Calculated properties

Compound, System, Method, Remark, Energy of the final state relative to the neutral dangling bond alone and NH3 in the gas [eV]
Si DB backed by three O atoms near the Si(001)/SiO2 interface, "3.1 Å into the amorphous SiO2 from interface 1, total charge 0, reaction: Si• + NH3 → Si-NH2 + H", r2SCAN, one path at one site in one model; the bonds that change differ from those named; the products have a lower arrangement; not checked against measurements, -0.36